We ran ωB97M-V/SMD//B3LYP-D4 on the aqueous cleavage of the Ge-Ge bond of GeH3-GeH3 (a cluster model of germanium) by HF2⁻ (3 further explicit waters, etchant at 1 mol/L, direct path with no adduct) (remark: this method missed its lab check) and found that its G_rel of the reactant complex (RC) at 25 °C, with the infinitely separated reactants set to zero is 29.2 kJ mol⁻¹, its Gibbs energy with respect to the infinitely separated reactants of the intermediate with the bond cleaved and a new group attached to the centre at 25 °C is 142.1 kJ mol⁻¹ and its Gibbs free energy of the product complex relative to the separated reactants at 25 °C is 22.4 kJ mol⁻¹.

When the aqueous cleavage of the Ge-N bond of Ge(OH)3-NHGe(OH)3 (a cluster model of the oxidised surface of a nitride of Ge) by H2O2 (keeping its O-O bond) (3 further explicit waters, etchant at 1 mol/L, associative path) is calculated with ωB97M-V/C-PCM//B3LYP-D4 (remark: this method missed its lab check), the G_rel of the reactant complex (RC) at 25 °C, with the infinitely separated reactants set to zero is 15.2 kJ mol⁻¹, the relative Gibbs energy of intermediate 1 (adduct, 25 °C, separated reactants = 0) is 56.9 kJ mol⁻¹, the relative Gibbs energy of TS2 (hydrogen transfer, 25 °C, separated reactants as zero) is 62.9 kJ mol⁻¹, the relative free energy at 25 °C of the adduct formed as the second intermediate, with the sum of the isolated reactants set to zero is 0.0 kJ mol⁻¹, the G_rel of the 3rd TS (Ge-N bond-breaking step, T = 25 °C, zero at isolated reactants) is 22.8 kJ mol⁻¹ and the Gibbs free energy of the product complex relative to the separated reactants at 25 °C is 8.1 kJ mol⁻¹.

When the aqueous reaction of water with the GeO2 model cluster Ge(OGeH3)(OH)2-OGeH3 that breaks the Ge–O bond (3 further explicit waters, in pure water, associative path) is calculated with r²SCAN-D4/SMD//B3LYP-D4 (remark: this method missed its lab check), the G_rel of the reactant complex (RC) at 25 °C, with the infinitely separated reactants set to zero is 7.6 kJ mol⁻¹, the relative Gibbs energy of intermediate 1 (adduct, 25 °C, separated reactants = 0) is 26.0 kJ mol⁻¹, the relative free energy at 25 °C of the adduct formed as the second intermediate, with the sum of the isolated reactants set to zero is 47.1 kJ mol⁻¹, the ΔG(INT3, adduct) vs. separated reactants at 25 °C is 28.1 kJ mol⁻¹, the Gibbs free energy of the fourth transition state (Ge-O bond cleavage) relative to the separated reactants at 25 °C is 33.4 kJ mol⁻¹ and the Gibbs free energy of the product complex relative to the separated reactants at 25 °C is 11.6 kJ mol⁻¹.

We ran r²SCAN-D4/SMD//B3LYP-D4 on the aqueous oxidation of the Si-Si bond of Si(SiH3)(SnH3)(OH)-SiH3 (a cluster model of SiGeSn) by peracetic acid (3 further explicit waters, etchant at 1 mol/L, multistep oxidation) (remark: this method missed its lab check) and found that its G_rel of the reactant complex (RC) at 25 °C, with the infinitely separated reactants set to zero is 19.2 kJ mol⁻¹, its ΔG‡(TS1) relative to separated reactants (Si–O formation + 2 H transfers, 25 °C) is 56.8 kJ mol⁻¹, its Gibbs energy of the addition intermediate at 25 °C measured from the isolated reactants is 48.7 kJ mol⁻¹, its free energy of the second transition state (formation of the Si-O bond, cleavage of the Si-Si and O-O bonds and 2 hydrogen transfers) with respect to the isolated reactants at 25 °C is 40.5 kJ mol⁻¹ and its Gibbs free energy of the product complex relative to the separated reactants at 25 °C is -488.5 kJ mol⁻¹.

When the aqueous cleavage of the Ga-N bond of GaCl2(H2O)-NH2 (a cluster model of GaN) by acid hydrolysis with H3O⁺ (3 further explicit waters, etchant at 1 mol/L, hydrolysis) is calculated with LC-ωPBE-D3(BJ)/SMD//B3LYP-D4 (remark: this method missed its lab check; includes the metal's uptake of water; the metal may hold too few waters), the G_rel of the reactant complex (RC) at 25 °C, with the infinitely separated reactants set to zero is 15.2 kJ mol⁻¹, the Gibbs energy of the transition state relative to the separated reactants (Ga-N breaks and H transfer, 25 °C) is 64.2 kJ/mol and the Gibbs free energy of the product complex relative to the separated reactants at 25 °C is 3.4 kJ mol⁻¹.

We ran ωB97M-V/SMD//B3LYP-D4 on the aqueous oxidation of the Si-H bond of Si-H on the dimer of a nine-atom cage cut from Si(100) and capped with H (a cluster model of silicon) by HO2⁻ (3 further explicit waters, etchant at 1 mol/L, multistep oxidation) (remark: this method missed its lab check) and found that its G_rel of the reactant complex (RC) at 25 °C, with the infinitely separated reactants set to zero is 15.7 kJ mol⁻¹, its Gibbs free energy of the first transition state (Si-O bond formation) relative to the separated reactants at 25 °C is 29.3 kJ mol⁻¹, its Gibbs energy of the addition intermediate at 25 °C measured from the isolated reactants is 14.9 kJ mol⁻¹ and its Gibbs free energy of the product complex relative to the separated reactants at 25 °C is -409.0 kJ mol⁻¹.

When the cleavage of the Si–Ge bond by HF in water for the SiF3-GeH3 cluster model of SiGe (3 further explicit waters, etchant at 1 mol/L, associative path) is calculated with LC-ωPBE-D3(BJ)/SMD//B3LYP-D4 (remark: this method missed its lab check), the G_rel of the reactant complex (RC) at 25 °C, with the infinitely separated reactants set to zero is 34.9 kJ mol⁻¹, the ΔG‡(TS1) relative to separated reactants (Si–F formation + 2 H transfers, 25 °C) is 38.0 kJ mol⁻¹, the relative Gibbs energy of intermediate 1 (adduct, 25 °C, separated reactants = 0) is 8.5 kJ mol⁻¹, the Gibbs free energy of TS2 (Si–Ge bond cleavage) relative to the separated reactants at 25 °C is 108.8 kJ mol⁻¹, the Gibbs energy of the 2nd intermediate with respect to the infinitely separated reactants at 25 °C (bond ruptured, new group attached to the centre) is 90.6 kJ mol⁻¹ and the relative Gibbs energy of transition state 3 (Si-O formation and 2 H transfers, separated reactants = 0, 25 °C) is 98.0 kJ mol⁻¹.

We ran LC-ωPBE-D3(BJ)/SMD//B3LYP-D4 on the aqueous cleavage of the Si-O bond of SiF3-OAs(OH)2 (a cluster model of arsenic-doped oxide) by HF with H3O⁺ (3 further explicit waters, etchant at 1 mol/L, its parts already together, associative path) (remark: this method missed its lab check) and found that its G_rel of the reactant complex (RC) at 25 °C, with the infinitely separated reactants set to zero is 23.2 kJ mol⁻¹, its free energy of TS1 (Si–F formation with H transfer) relative to the isolated reactants at 25 °C is 36.6 kJ mol⁻¹, its relative Gibbs energy of intermediate 1 (adduct, 25 °C, separated reactants = 0) is 11.1 kJ mol⁻¹, its Gibbs free energy change from the isolated reactants to the second transition state (involving 2 H transfers) at 25 °C is 20.3 kJ mol⁻¹, its relative free energy at 25 °C of the adduct formed as the second intermediate, with the sum of the isolated reactants set to zero is 18.8 kJ mol⁻¹ and its relative Gibbs energy of the third transition state (Si-O bond formation, 25 °C, separated reactants = 0) is 31.7 kJ mol⁻¹.

When Si–Si bond cleavage in the silicon cluster model SiH(SiH3)2-SiH3 by two HF molecules in aqueous solution (3 further explicit waters, etchant at 1 mol/L, its parts already together, associative path) is calculated with ωB97M-V/SMD//B3LYP-D4 (remark: this method missed its lab check), the G_rel of the reactant complex (RC) at 25 °C, with the infinitely separated reactants set to zero is 31.1 kJ mol⁻¹, the ΔG‡(TS1) relative to separated reactants (Si–F formation + 2 H transfers, 25 °C) is 118.2 kJ mol⁻¹, the Gibbs energy of the addition intermediate at 25 °C measured from the isolated reactants is 106.0 kJ mol⁻¹, the G_rel(TS2) for Si-Si scission and H transfer (T = 25 °C, isolated reactants = 0) is 133.0 kJ mol⁻¹ and the Gibbs free energy of the product complex relative to the separated reactants at 25 °C is -38.8 kJ mol⁻¹.

When the H2SO4-assisted Si-O hydrolysis step in aqueous etching of SiO2 (modeled by the Si(OSiH3)2(OH)-OSiH3 cluster) (3 further explicit waters, etchant at 1 mol/L, its parts already together, associative path) is calculated with PBE0-D3(BJ)/SMD//B3LYP-D4 (remark: this method missed its lab check), the G_rel of the reactant complex (RC) at 25 °C, with the infinitely separated reactants set to zero is 28.5 kJ mol⁻¹, the Gibbs free energy of the first transition state (Si-O bond formation) relative to the separated reactants at 25 °C is 77.6 kJ mol⁻¹, the relative Gibbs energy of intermediate 1 (adduct, 25 °C, separated reactants = 0) is 73.2 kJ mol⁻¹, the relative free energy at 25 °C of the adduct formed as the second intermediate, with the sum of the isolated reactants set to zero is 68.4 kJ mol⁻¹, the Gibbs energy ΔG at 25 °C of transition state 3 (silicon–oxygen bond cleavage accompanied by hydrogen transfer) referenced to infinitely separated reactants is 73.1 kJ mol⁻¹ and the Gibbs free energy of the product complex relative to the separated reactants at 25 °C is 38.0 kJ mol⁻¹.

We ran ωB97M-V/SMD//B3LYP-D4 on the aqueous oxidation of the Si-Ge bond of SiH2F-GeH3 (a cluster model of SiGe) by peracetic acid (3 further explicit waters, etchant at 1 mol/L, multistep oxidation) (remark: this method missed its lab check) and found that its G_rel of the reactant complex (RC) at 25 °C, with the infinitely separated reactants set to zero is 23.3 kJ mol⁻¹, its Gibbs energy of the addition intermediate at 25 °C measured from the isolated reactants is 38.4 kJ mol⁻¹, its Gibbs energy of the second transition state relative to the separated reactants (Si-O forms, Ge-O forms, Si-Ge breaks and O-O breaks, 25 °C) is 73.2 kJ/mol and its Gibbs free energy of the product complex relative to the separated reactants at 25 °C is -448.3 kJ mol⁻¹.

When the aqueous oxidation of the Ge-Si bond of GeH(SiH3)2-SiH3 (a cluster model of SiGe) by HO2⁻ (3 further explicit waters, etchant at 1 mol/L, multistep oxidation) is calculated with ωB97M-V/C-PCM//B3LYP-D4 (remark: this method missed its lab check), the G_rel of the reactant complex (RC) at 25 °C, with the infinitely separated reactants set to zero is 25.9 kJ mol⁻¹, the Gibbs free energy of the first transition state (Si-O bond formation) relative to the separated reactants at 25 °C is 31.4 kJ mol⁻¹, the G(INT1) − G(separated reactants) at 25 °C with the bond intact is 1.6 kJ mol⁻¹, the second-intermediate free energy ΔG measured from the separate reactants at 25 °C (bond ruptured, nothing bound in its place) is -5.0 kJ mol⁻¹, the Gibbs energy of the third transition state relative to the separated reactants (Ge-O forms and O-O breaks, 25 °C) is 37.9 kJ/mol and the Gibbs free energy of the product complex relative to the separated reactants at 25 °C is -405.4 kJ mol⁻¹.

We ran ωB97M-V/SMD//B3LYP-D4 on the aqueous cleavage of the Si-Si bond of Si(SiH3)2(OH)-SiH3 (a cluster model of silicon) by water (1 further explicit water, in pure water, direct path with no adduct) (remark: this method missed its lab check) and found that its G_rel of the reactant complex (RC) at 25 °C, with the infinitely separated reactants set to zero is 12.6 kJ mol⁻¹, its Gibbs energy of the transition state relative to the separated reactants (Si-O forms, Si-Si breaks and H transfer, 25 °C) is 130.4 kJ/mol and its Gibbs free energy of the product complex relative to the separated reactants at 25 °C is -71.8 kJ mol⁻¹.

We ran DLPNO-CCSD(T)/CBS//B3LYP-D4 plus ωB97M-V/SMD solvation on the aqueous cleavage of the Si-H bond of SiH(SiH3)2-H (a cluster model of silicon) by F⁻ with NH4⁺ (3 further explicit waters, etchant at 1 mol/L, its parts already together, associative path) (remark: this method missed its lab check) and found that its G_rel of the reactant complex (RC) at 25 °C, with the infinitely separated reactants set to zero is 29.6 kJ mol⁻¹, its Gibbs free energy of the first transition state (Si-F bond formation) relative to the separated reactants at 25 °C is 81.1 kJ mol⁻¹, its Gibbs energy of the addition intermediate at 25 °C measured from the isolated reactants is 72.9 kJ mol⁻¹, its Gibbs free energy of TS2 (Si–H bond cleavage with H transfer) relative to the separated reactants at 25 °C is 108.0 kJ mol⁻¹ and its Gibbs free energy of the product complex relative to the separated reactants at 25 °C is 6.1 kJ mol⁻¹.

We ran r²SCAN-D4/SMD//B3LYP-D4 on the aqueous cleavage of the Si-O bond of Si(CH3)2(OSi(CH3)3)-OSi(CH3)3 by OH⁻ (3 further explicit waters, etchant at 1 mol/L, associative path) (remark: this method missed its lab check) and found that its G_rel of the reactant complex (RC) at 25 °C, with the infinitely separated reactants set to zero is 26.6 kJ mol⁻¹, its Gibbs energy of the addition intermediate at 25 °C measured from the isolated reactants is 84.7 kJ mol⁻¹, its Gibbs free energy of TS2 (Si–O bond cleavage) relative to the separated reactants at 25 °C is 90.4 kJ mol⁻¹ and its Gibbs free energy of the product complex relative to the separated reactants at 25 °C is 7.8 kJ mol⁻¹.

We ran r²SCAN-D4/SMD//B3LYP-D4 on the aqueous cleavage of the Si-Si bond of SiH3-SiH3 (a cluster model of silicon) by F⁻ (3 further explicit waters, etchant at 1 mol/L, associative path) (remark: this method missed its lab check) and found that its G_rel of the reactant complex (RC) at 25 °C, with the infinitely separated reactants set to zero is 29.3 kJ mol⁻¹, its Gibbs free energy of the first transition state (Si-F bond formation) relative to the separated reactants at 25 °C is 58.1 kJ mol⁻¹, its relative Gibbs energy of intermediate 1 (adduct, 25 °C, separated reactants = 0) is 56.8 kJ mol⁻¹, its Gibbs energy of the 2nd intermediate with respect to the infinitely separated reactants at 25 °C (bond ruptured, new group attached to the centre) is 93.9 kJ mol⁻¹, its free-energy change for forming the third intermediate (cleaved bond, new group at the reaction centre) from the separated reactants at 25 °C is 80.1 kJ mol⁻¹ and its relative Gibbs energy of TS4 (hydrogen transfer, 25 °C, separated reactants taken as zero) is 82.5 kJ mol⁻¹.

We ran LC-ωPBE-D3(BJ)/SMD//B3LYP-D4 on the aqueous cleavage of the In-O bond of In(OH)2(H2O)-OGa(OH)2(H2O) (a cluster model of an oxide of In, Ga, Zn or Sn, such as IGZO or ITO) by H3PO4 (3 further explicit waters, etchant at 1 mol/L, a path on which the metal first binds the new group) (remark: this method missed its lab check; includes the metal's uptake of water; the metal may hold too few waters; forms with a further bridge, which can be much lower, were left out) and found that its G_rel of the reactant complex (RC) at 25 °C, with the infinitely separated reactants set to zero is -81.3 kJ mol⁻¹, its Gibbs free energy of the first transition state (In-O bond formation) relative to the separated reactants at 25 °C is -47.5 kJ mol⁻¹, its free energy of intermediate 1 (bond not yet cleaved, new ligand other than water bound to the metal) at 25 °C with respect to the separated reactants is -65.8 kJ mol⁻¹, its Gibbs free energy change from the isolated reactants to the second transition state (involving 2 H transfers) at 25 °C is -64.6 kJ mol⁻¹, its relative free energy of the bond-intact second intermediate bearing a new non-aqua ligand on the metal (25 °C, sum of isolated reactants set to zero) is -92.7 kJ mol⁻¹ and its G_rel of the 3rd TS (In-O bond-breaking step, T = 25 °C, zero at isolated reactants) is -48.0 kJ mol⁻¹.

When the acetic acid attack in water that cleaves the Sn–O bond of a Sn(OH)3-OSn(OH)3 cluster used to model SnO2 (3 further explicit waters, etchant at 1 mol/L, a path on which the metal first binds the new group) is calculated with ωB97M-V/C-PCM//B3LYP-D4 (remark: this method missed its lab check; includes the metal's uptake of water; the metal may hold too few waters; forms with a further bridge, which can be much lower, were left out), the G_rel of the reactant complex (RC) at 25 °C, with the infinitely separated reactants set to zero is -59.2 kJ mol⁻¹, the Gibbs free energy of the first transition state (Sn-O bond formation) relative to the separated reactants at 25 °C is -40.5 kJ mol⁻¹, the relative free energy of the pre-cleavage intermediate carrying a new non-aqua ligand on the metal (25 °C, sum of isolated reactants set to zero) is -98.6 kJ mol⁻¹, the Gibbs energy of the second transition state relative to the separated reactants (Sn-O forms and Sn-O breaks, 25 °C) is -47.0 kJ/mol and the Gibbs free energy of the product complex relative to the separated reactants at 25 °C is -68.0 kJ mol⁻¹.

We ran ωB97M-V/C-PCM//B3LYP-D4 on the Ga-P hydrolysis step in acidic wet etching of GaP (modeled by the Ga(OH)2(H2O)-PH2 cluster) with aqueous H3O⁺ (3 further explicit waters, etchant at 1 mol/L, hydrolysis) (remark: this method missed its lab check; includes the metal's uptake of water; the metal may hold too few waters) and found that its G_rel of the reactant complex (RC) at 25 °C, with the infinitely separated reactants set to zero is -21.5 kJ mol⁻¹, its Gibbs energy at 25 °C of the hydrogen-transfer transition state TS1 with respect to the infinitely separated reactants is 44.6 kJ mol⁻¹, its Gibbs free energy of the intermediate (bond intact, no new ligand other than water on the metal) relative to the separated reactants at 25 °C is 1.3 kJ mol⁻¹ and its Gibbs free energy of the product complex relative to the separated reactants at 25 °C is -15.8 kJ mol⁻¹.

We ran ωB97M-V/C-PCM//B3LYP-D4 on the oxidative attack of H2O2 on the Si–Si bond of Si(OH)3–SiH3 (a cluster representing silicon) in water (2 further explicit waters, etchant at 1 mol/L, multistep oxidation) (remark: this method missed its lab check) and found that its G_rel of the reactant complex (RC) at 25 °C, with the infinitely separated reactants set to zero is 15.9 kJ mol⁻¹, its relative Gibbs energy of intermediate 1 (adduct, 25 °C, separated reactants = 0) is 86.8 kJ mol⁻¹, its relative free energy at 25 °C of the adduct formed as the second intermediate, with the sum of the isolated reactants set to zero is 54.8 kJ mol⁻¹, its Gibbs energy of the third transition state relative to the separated reactants (Si-O forms, Si-Si breaks, O-O breaks and H transfer, 25 °C) is 91.8 kJ/mol and its Gibbs free energy of the product complex relative to the separated reactants at 25 °C is -543.3 kJ mol⁻¹.

When Zn-O bond cleavage in Zn(OH)(H2O)2-OIn(OH)2(H2O) (a cluster model for In, Ga, Zn or Sn oxides such as IGZO or ITO) by HF2⁻ in aqueous solution (3 further explicit waters, etchant at 1 mol/L, a path on which the metal first binds the new group) is calculated with r²SCAN-D4/SMD//B3LYP-D4 (remark: this method missed its lab check; includes the metal's uptake of water; the metal may hold too few waters; forms with a further bridge, which can be much lower, were left out), the G_rel of the reactant complex (RC) at 25 °C, with the infinitely separated reactants set to zero is -40.1 kJ mol⁻¹, the Gibbs free energy of the first transition state (Zn-F bond formation) relative to the separated reactants at 25 °C is -10.0 kJ mol⁻¹, the free energy of intermediate 1 (bond not yet cleaved, new ligand other than water bound to the metal) at 25 °C with respect to the separated reactants is -52.1 kJ mol⁻¹, the ΔG_TS2 relative to the free reactants (Zn-F bond forming, T = 25 °C) is -35.1 kJ mol⁻¹, the relative free energy of the bond-intact second intermediate bearing a new non-aqua ligand on the metal (25 °C, sum of isolated reactants set to zero) is -42.0 kJ mol⁻¹ and the G_rel of the 3rd TS (Zn-O bond-breaking step, T = 25 °C, zero at isolated reactants) is -13.5 kJ mol⁻¹.

When the aqueous oxidation of the Si-H bond of SiH(SiH3)2-H (a cluster model of silicon) by H2O2 with F⁻ (3 further explicit waters, etchant at 1 mol/L, its parts already together, multistep oxidation) is calculated with PBE0-D3(BJ)/SMD//B3LYP-D4 (remark: this method missed its lab check), the G_rel of the reactant complex (RC) at 25 °C, with the infinitely separated reactants set to zero is 21.4 kJ mol⁻¹, the Gibbs free energy of the first transition state (Si-F bond formation) relative to the separated reactants at 25 °C is 63.4 kJ mol⁻¹, the Gibbs energy of the addition intermediate at 25 °C measured from the isolated reactants is 54.8 kJ mol⁻¹, the ΔG‡ of TS2 for H transfer with O–H formation, Si–H cleavage and O–O cleavage at 25 °C, measured from the separated reactants is 109.5 kJ mol⁻¹ and the Gibbs free energy of the product complex relative to the separated reactants at 25 °C is -385.3 kJ mol⁻¹.

We ran r²SCAN-D4/SMD//B3LYP-D4 on the aqueous reaction of water with the SiO2 model cluster Si(OH)F2-OSi(OH)3 that breaks the Si–O bond (3 further explicit waters, in pure water, associative path) (remark: this method missed its lab check) and found that its G_rel of the reactant complex (RC) at 25 °C, with the infinitely separated reactants set to zero is -11.5 kJ mol⁻¹, its Gibbs free energy of the first transition state (Si-O bond formation) relative to the separated reactants at 25 °C is 21.7 kJ mol⁻¹, its relative Gibbs energy of intermediate 1 (adduct, 25 °C, separated reactants = 0) is 12.6 kJ mol⁻¹, its relative Gibbs energy of TS2 (hydrogen transfer, 25 °C, separated reactants as zero) is 16.8 kJ mol⁻¹, its relative free energy at 25 °C of the adduct formed as the second intermediate, with the sum of the isolated reactants set to zero is 13.5 kJ mol⁻¹ and its ΔG(TS3, H transfer) vs. separated reactants at 25 °C is 24.9 kJ mol⁻¹.

When the reaction in which the OH⁻ anion in water splits the Si–N bond of Si(OH)-NH at one vertex of a Si4(NH)6 cage mimicking silicon nitride (all other vertices bearing H) (3 further explicit waters, etchant at 1 mol/L, associative path) is calculated with ωB97M-V/C-PCM//B3LYP-D4 (remark: this method missed its lab check), the G_rel of the reactant complex (RC) at 25 °C, with the infinitely separated reactants set to zero is -8.5 kJ mol⁻¹, the free energy of TS1 (Si–O formation with H transfer) relative to the isolated reactants at 25 °C is 55.2 kJ mol⁻¹, the Gibbs energy of the addition intermediate at 25 °C measured from the isolated reactants is 25.1 kJ mol⁻¹, the Gibbs free energy of TS2 (Si–N bond cleavage with 2 H transfers) relative to the separated reactants at 25 °C is 36.2 kJ mol⁻¹ and the Gibbs free energy of the product complex relative to the separated reactants at 25 °C is -96.9 kJ mol⁻¹.

When the aqueous cleavage of the Al-N bond of [Al(OH)3-NH2]⁻ (a cluster model of AlN in an alkali) by F⁻ (3 further explicit waters, etchant at 1 mol/L, a path on which the metal first binds the new group) is calculated with ωB97M-V/SMD//B3LYP-D4 (remark: this method missed its lab check; continuum solvation is poor at so high a charge; includes the metal's uptake of water; the metal may hold too few waters), the G_rel of the reactant complex (RC) at 25 °C, with the infinitely separated reactants set to zero is -9.8 kJ mol⁻¹, the Gibbs free energy of the first transition state (Al-F bond formation) relative to the separated reactants at 25 °C is 28.9 kJ mol⁻¹, the relative free energy of the pre-cleavage intermediate carrying a new non-aqua ligand on the metal (25 °C, sum of isolated reactants set to zero) is -4.6 kJ mol⁻¹, the Gibbs free energy of TS2 (Al–N bond cleavage) relative to the separated reactants at 25 °C is 4.4 kJ mol⁻¹ and the Gibbs free energy of the product complex relative to the separated reactants at 25 °C is -15.1 kJ mol⁻¹.

We ran ωB97M-V/C-PCM//B3LYP-D4 on the wet-etch step in which HF and H3O⁺ in water jointly break the Ge-O bond of the GeO2 cluster model Ge(OH)2F-OGe(OH)3 (3 further explicit waters, etchant at 1 mol/L, its parts already together, associative path) (remark: this method missed its lab check) and found that its G_rel of the reactant complex (RC) at 25 °C, with the infinitely separated reactants set to zero is 32.9 kJ mol⁻¹, its Gibbs free energy of the first transition state (Ge-F bond formation) relative to the separated reactants at 25 °C is 31.6 kJ mol⁻¹, its relative Gibbs energy of intermediate 1 (adduct, 25 °C, separated reactants = 0) is 20.1 kJ mol⁻¹, its relative Gibbs energy of TS2 (hydrogen transfer, 25 °C, separated reactants as zero) is 7.7 kJ mol⁻¹, its relative free energy at 25 °C of the adduct formed as the second intermediate, with the sum of the isolated reactants set to zero is 3.4 kJ mol⁻¹ and its Gibbs free energy of the product complex relative to the separated reactants at 25 °C is 4.1 kJ mol⁻¹.

We ran ωB97M-V/C-PCM//B3LYP-D4 on the aqueous cleavage of the B-O bond of B(OH)2-OSi(OH)3 (a cluster model of borosilicate glass) by NH2OH (by its O) (3 further explicit waters, etchant at 1 mol/L, associative path) (remark: this method missed its lab check) and found that its G_rel of the reactant complex (RC) at 25 °C, with the infinitely separated reactants set to zero is 17.3 kJ mol⁻¹, its Gibbs free energy of the first transition state (B-O bond formation) relative to the separated reactants at 25 °C is 41.5 kJ mol⁻¹, its relative Gibbs energy of intermediate 1 (adduct, 25 °C, separated reactants = 0) is 5.0 kJ mol⁻¹, its relative Gibbs energy of TS2 (hydrogen transfer, 25 °C, separated reactants as zero) is 61.1 kJ mol⁻¹, its relative free energy at 25 °C of the adduct formed as the second intermediate, with the sum of the isolated reactants set to zero is 60.3 kJ mol⁻¹ and its G_rel of the 3rd TS (B-O bond-breaking step, T = 25 °C, zero at isolated reactants) is 58.3 kJ mol⁻¹.

When Si-N bond breaking by aqueous NH4⁺/HF2⁻ etchant in the Si nitride model cluster Si(OH)3-NHSiH3 (3 further explicit waters, etchant at 1 mol/L, its parts already together, associative path) is calculated with ωB97M-V/SMD//B3LYP-D4 (remark: this method missed its lab check), the G_rel of the reactant complex (RC) at 25 °C, with the infinitely separated reactants set to zero is 8.4 kJ mol⁻¹, the Gibbs free energy of the first transition state (Si-F bond formation) relative to the separated reactants at 25 °C is 47.5 kJ mol⁻¹, the relative Gibbs energy of intermediate 1 (adduct, 25 °C, separated reactants = 0) is 27.0 kJ mol⁻¹, the relative Gibbs energy of TS2 (hydrogen transfer, 25 °C, separated reactants as zero) is 45.5 kJ mol⁻¹, the relative free energy at 25 °C of the adduct formed as the second intermediate, with the sum of the isolated reactants set to zero is 0.5 kJ mol⁻¹ and the Gibbs free energy of the product complex relative to the separated reactants at 25 °C is -23.6 kJ mol⁻¹.

We ran ωB97M-V/C-PCM//B3LYP-D4 on the cleavage of the In–P bond by aqueous HF2⁻ in the In(OH)2(H2O)-PH2 cluster model of InP (3 further explicit waters, etchant at 1 mol/L, a path on which the metal first binds the new group) (remark: this method missed its lab check; includes the metal's uptake of water; the metal may hold too few waters) and found that its G_rel of the reactant complex (RC) at 25 °C, with the infinitely separated reactants set to zero is -25.1 kJ mol⁻¹, its Gibbs free energy of the first transition state (In-F bond formation) relative to the separated reactants at 25 °C is -4.8 kJ mol⁻¹, its free energy of intermediate 1 (bond not yet cleaved, new ligand other than water bound to the metal) at 25 °C with respect to the separated reactants is -42.1 kJ mol⁻¹, its relative Gibbs energy of TS2 (hydrogen transfer, 25 °C, separated reactants as zero) is 37.9 kJ mol⁻¹, its relative free energy of the bond-intact second intermediate bearing a new non-aqua ligand on the metal (25 °C, sum of isolated reactants set to zero) is -9.1 kJ mol⁻¹ and its G_rel of the 3rd TS (In-P bond-breaking step, T = 25 °C, zero at isolated reactants) is -1.3 kJ mol⁻¹.

When the Si etch reaction in which OH⁻(aq) accompanied by N(CH3)4⁺(aq) cleaves the Si-Si bond of the model cluster Si(OH)3-SiH3 (3 further explicit waters, etchant at 1 mol/L, its parts already together, associative path) is calculated with r²SCAN-D4/SMD//B3LYP-D4 (remark: this method missed its lab check), the G_rel of the reactant complex (RC) at 25 °C, with the infinitely separated reactants set to zero is -28.6 kJ mol⁻¹, the Gibbs free energy of the first transition state (Si-O bond formation) relative to the separated reactants at 25 °C is 25.6 kJ mol⁻¹, the relative Gibbs energy of intermediate 1 (adduct, 25 °C, separated reactants = 0) is 9.8 kJ mol⁻¹, the free energy of the Si–Si cleavage transition state TS2 at 25 °C relative to the reactants at infinite separation is 10.8 kJ mol⁻¹, the Gibbs energy of the 2nd intermediate with respect to the infinitely separated reactants at 25 °C (bond ruptured, new group attached to the centre) is -33.5 kJ mol⁻¹ and the ΔG(TS3, H transfer) vs. separated reactants at 25 °C is -34.1 kJ mol⁻¹.

When the aqueous cleavage of the Si-O bond of Si(OSiH3)2(CH3)-OSiH3 (a cluster model of a low-k organosilicate) by acetic acid (3 further explicit waters, etchant at 1 mol/L, direct path with no adduct) is calculated with r²SCAN-D4/SMD//B3LYP-D4 (remark: this method missed its lab check), the G_rel of the reactant complex (RC) at 25 °C, with the infinitely separated reactants set to zero is 28.5 kJ mol⁻¹, the free-energy barrier from the separated reactants for forming one Si–O bond and cleaving another Si–O bond with 4 hydrogen transfers at 25 °C is 85.8 kJ mol⁻¹ and the Gibbs free energy of the product complex relative to the separated reactants at 25 °C is 54.2 kJ mol⁻¹.

We ran LC-ωPBE-D3(BJ)/SMD//B3LYP-D4 on the cleavage of the Ga–As bond by aqueous OH⁻ in the Ga(OH)2(H2O)-AsH2 cluster model of GaAs (3 further explicit waters, etchant at 1 mol/L, hydrolysis) (remark: this method missed its lab check; includes the metal's uptake of water; the metal may hold too few waters) and found that its G_rel of the reactant complex (RC) at 25 °C, with the infinitely separated reactants set to zero is -41.9 kJ mol⁻¹, its G_rel of the first TS (Ga-O forming, Ga-As breaking) at 25 °C, referenced to the free reactants is 43.4 kJ mol⁻¹, its Gibbs energy of the intermediate relative to the separated reactants (with the bond broken and no new group other than water on the metal, 25 °C) is 27.6 kJ/mol, its relative Gibbs energy of TS2 (hydrogen transfer, 25 °C, separated reactants as zero) is 26.6 kJ mol⁻¹ and its Gibbs free energy of the product complex relative to the separated reactants at 25 °C is -47.9 kJ mol⁻¹.